- Na$_{2}$Te$_{6}$Th$_{3}$ (#12): r²SCAN+rVV10 density 6.61 g/cm^3, cohesive energy 4.62 eV per atom, density of states at the Fermi level 0.635 per eV per atom
- Cd$_{2}$GaPt$_{3}$ (#166): r2SCAN density 14.23 g/cm^3, formation energy with respect to competing phases -6 meV atom⁻¹, cohesive energy 4.18 eV per atom, density of states at the Fermi level 0.23 per eV per atom